First-principles data

Within r2SCAN meta-GGA, a Ga atom (bonded to 4 O; 2.10 Å from the defect) at an O vacancy holding one H (charge +1; as H on metal; the missing O was bonded to 1 In, 1 Ga and 1 Zn; nearest metals In at 1.7 Å, Ga at 2.1 Å, Zn at 2.2 Å, Zn at 2.8 Å and Ga at 3.0 Å) in amorphous InGaZnO4 (cooled at 3 K/ps) (remark: such values missed their lab check; a learned potential made the glass) is found to have a ⁷¹Ga C_Q of -16.4 MHz and an EFG tensor asymmetry of 0.19.